Calculated properties

Compound; Space group; Method; Result
orthorhombic Sr2OSe; Pmmn; Boltzmann equation in r²SCAN; "proportion of the phonon thermal conductivity due to interband tunnelling at room temperature in r2SCAN 4.16 %; ratio of κ_L in the most conductive direction to that in the least conductive at room temperature (Boltzmann transport, r²SCAN) 1.47; lattice contribution to the thermal conductivity along the least conducting axis at room temperature, calculated by solving the BTE with the r²SCAN functional 3.03 W/m-K; mode-averaged phonon linewidth normalized by frequency at room temperature with the r2SCAN meta-GGA 2.1 %; mean κ_lat at room temperature obtained by solving the phonon Boltzmann equation with r2SCAN force constants 3.70 W/m-K"
sphalerite ZnTe; -; phonons at Γ and the response to a field (r²SCAN+rVV10); "static relative permittivity supplied to AMSET 10.3; effective PO phonon energy ħω_PO 26 meV"